DFT results

Within RPBE//r²SCAN+rVV10, the pristine VN(100) surface (0.67 nm² surface cell) (remark: its electronic state is in doubt) is found to have an electron work function of 3.50 eV. An unsupported Ø 0.42 nm nanowire with [110] axial orientation, made of TaC in No. 225 (4 atoms/cell, cell formula Ta₂C₂) was studied in r2SCAN meta-GGA (remark: this method missed its lab check on elements' work functions; magnetic here, unlike the bulk, perhaps spuriously; counted from a Fermi level inside its gap), where its Φ equals 4.20 eV. A suspended (101)-oriented film, 1.83 nm in thickness, of Al₃Ti in No. 139 (tI8 D0₂₂ lattice, 21-layer slab cut 0.87 Å above the next Al layer, Al termination top and bottom) was studied in r2SCAN meta-GGA (remark: this method missed its lab check on elements' work functions), where its Φ equals 4.06 eV. Within RPBE//r²SCAN+rVV10, initially bare NiSi(010), in the setting Pnma, whose b is the shortest axis, after adsorbing 28.3 F per nm² (1.13 nm² cell) (remark: a rebuilt layer, which a real surface needn't reach; the starting surface has a lower form) is found to have an electron work function of 6.12 eV and a work function change upon surface modification of 1.57 eV. Within r2SCAN meta-GGA, an unsupported Ø 0.77 nm nanowire with [111] axial orientation, made of Nb₃Al in No. 223 (24 atoms/cell, cell formula Al₆Nb₁₈) (remark: this method missed its lab check on elements' work functions; magnetic here, unlike the bulk, perhaps spuriously) is found to have a Φ of 3.49 eV. Within r2SCAN meta-GGA, an unsupported Ø 1.15 nm nanowire with [21̄1̄0] axial orientation, made of Ni₂Al₃ in No. 164 (31 atoms/cell, cell formula Al₁₉Ni₁₂) (remark: this method missed its lab check on elements' work functions) is found to have a Φ of 4.24 eV. A free-standing 3.95 nm thick (110) film of Ir in Fm-3m (29 atomic layers) was studied in PBEsol on rescaled r²SCAN geometries (remark: this method missed its lab check on elements' work functions), where its Φ equals 5.03 eV. Rh(100) slab, initially bare, with H surface coverage of 3.5 atoms per square nanometre (1.15 nm² surface cell) was studied in rev-vdW-DF2//r²SCAN+rVV10 (remark: r2SCAN+rVV10 missed its lab check on level shifts), where its electron work function equals 5.50 eV and its work function change upon surface modification equals 0.12 eV. Within RPBE//r²SCAN+rVV10, initially bare Si-Co-Si-trilayer-terminated CoSi₂(111) after adsorption of 0.9 S per nm² (1.10 nm² surface cell) is found to have an electron work function of 5.13 eV and a work function change upon surface modification of 0.08 eV. Within rev-vdW-DF2, an adlayer of Me-amd on Al/Cu-terminated η2-CuAl(001) (axes b < c < a) (1.48 nm² cell, Me-amd: N,N'-dimethylacetamidinate) (remark: the surface itself rearranges; at best metastable in rev-vdW-DF2; a forced packing, past saturation; may be far too high, as forms that rebuild the surface were set aside) is found to have a work function for an areal density of 4.7 adsorbates per nm² of 2.74 eV and an average QTAIM (Bader) charge per adsorbate at 4.7 nm⁻² of -0.87 e. Within r²SCAN+rVV10, Ru(101̄0) slab, initially bare, with N surface coverage of 8.7 atoms per square nanometre (0.92 nm² surface cell) (remark: r2SCAN+rVV10's magnetism here may be an artefact; this method missed its lab check on level shifts) is found to have an electron work function of 5.87 eV and a work function change upon surface modification of 1.01 eV. initially bare Nb(110), after adsorbing 4.3 H per nm² (0.92 nm² cell) was studied in RPBE//r²SCAN+rVV10 (remark: r2SCAN+rVV10 missed its lab check on level shifts), where its electron work function equals 4.29 eV and its work function change upon surface modification equals -0.10 eV. Within PBEsol on rescaled r²SCAN geometries, a free-standing 0.44 nm diameter [110] nanowire of Ru2Al3 in I4/mmm (5 atoms per repeat, as Al3Ru2) (remark: this method missed its lab check on elements' work functions) is found to have a Φ of 4.48 eV. An unsupported Ø 1.69 nm nanowire with [100] axial orientation, made of RhSi in No. 198 (82 atoms/cell, cell formula Rh₄₁Si₄₁) was studied in PBEsol on rescaled r²SCAN geometries (remark: this method missed its lab check on elements' work functions; partly reconstructed from the ideal cut), where its Φ equals 4.73 eV. a rearranged form of bare C54-TiSi2(001), after adsorbing 0.6 Br per nm² (1.57 nm² cell) was studied in rev-vdW-DF2//r²SCAN+rVV10 (remark: a rebuilt layer, which a real surface needn't reach), where its electron work function equals 4.67 eV and its work function change upon surface modification equals 0.08 eV. A suspended (100)-oriented film, 0.41 nm in thickness, of Ta₂Si in No. 140 (4 atomic planes thick, silicon outermost on each side) was studied in PBEsol on rescaled r²SCAN geometries (remark: this method missed its lab check on elements' work functions), where its Φ equals 4.70 eV.